First-principles data

At the r²SCAN level, Rb2Pt3Te4 (Fmmm) shows a ρ_calc of 7.174 g/cm^3, a mean nearest-neighbour distance of 2.877 Å, a cell parameter a of 6.883 Å, a b of 12.22 Å, a unit-cell parameter c of 13.94 Å and a mean distance between the rubidium site and the 15 closest atoms of 3.969 Å.

At the r²SCAN level, SrLa2Zn3 (P4/mmm) shows a ρ_calc of 5.673 g/cm^3, a mean nearest-neighbour distance of 3.256 Å, a cell parameter a of 3.804 Å, a unit-cell parameter c of 11.36 Å and a mean distance between the strontium site and the 8 closest atoms of 3.405 Å.

At the r²SCAN level, MgSnBr6 (R-3) shows a ρ_calc of 4.473 g/cm^3, a mean nearest-neighbour distance of 2.649 Å, a cell parameter a of 6.650 Å, a unit-cell parameter c of 18.10 Å and a mean distance between the bromine site and the 2 closest atoms of 2.671 Å.

At the r²SCAN level, SnB2ZrS3O3 (P1) shows a ρ_calc of 3.473 g/cm^3, a mean nearest-neighbour distance of 1.689 Å, a cell parameter a of 5.532 Å, a b of 5.726 Å, a unit-cell parameter c of 6.926 Å and a mean distance between the tin site and the 6 closest atoms of 3.048 Å.

According to rVV10, As4O5 (P21/m) has a ρ_calc of 4.022 g/cm^3, a mean nearest-neighbour distance of 1.852 Å, a cell parameter a of 6.158 Å, a b of 7.246 Å, a unit-cell parameter c of 7.098 Å and a cell angle beta (conventional cell) of 98.11 degrees.

According to r²SCAN, CaMg3Te4 (Pm-3m) has a ρ_calc of 4.612 g/cm^3, a mean nearest-neighbour distance of 3.039 Å, a cell parameter a of 6.077 Å, an average distance from Ca to its 6 nearest neighbors of 3.039 Å and an average distance from Mg to its 6 nearest neighbors of 3.039 Å.

According to r²SCAN, PtCu2Al2 (Cm) has a ρ_calc of 9.390 g/cm^3, a mean nearest-neighbour distance of 2.548 Å, a cell parameter a of 8.463 Å, a b of 3.639 Å, a unit-cell parameter c of 6.005 Å and a cell angle beta (conventional cell) of 134.0 degrees.

At the GGA-PBEsol level, CoPd2In2 (P3m1) shows a ρ_calc of 9.606 g/cm^3, a mean nearest-neighbour distance of 2.607 Å, a cell parameter a of 4.314 Å, a unit-cell parameter c of 5.379 Å and a mean first-shell distance ⟨R⟩ for the Pd site of 2.760 Å.

At the r²SCAN level, BaCu3In (I4mm) shows a ρ_calc of 6.869 g/cm^3, a mean nearest-neighbour distance of 2.699 Å, a cell parameter a of 4.703 Å, a unit-cell parameter c of 9.679 Å and a mean first-shell distance ⟨R⟩ for the Cu site of 2.570 Å.

At the r²SCAN level, RhPt3 (P4/mmm) shows a ρ_calc of 19.17 g/cm^3, a mean nearest-neighbour distance of 2.730 Å, a cell parameter a of 2.758 Å, a unit-cell parameter c of 7.836 Å and a min. NN distance for Rh of 2.721 Å.

At the r²SCAN level, BeAg2GeTe3Se (P1) shows a ρ_calc of 5.788 g/cm^3, a mean nearest-neighbour distance of 2.452 Å, a cell parameter a of 6.150 Å, a b of 6.251 Å, a unit-cell parameter c of 7.108 Å and a mean distance between the germanium site and the 4 closest atoms of 2.568 Å.

According to r²SCAN, TaMoCuPt (Pmmm) has a ρ_calc of 14.85 g/cm^3, a mean nearest-neighbour distance of 2.728 Å, a cell parameter a of 3.762 Å, a b of 3.950 Å, a unit-cell parameter c of 4.029 Å and a mean distance between the copper site and the 12 closest atoms of 2.768 Å.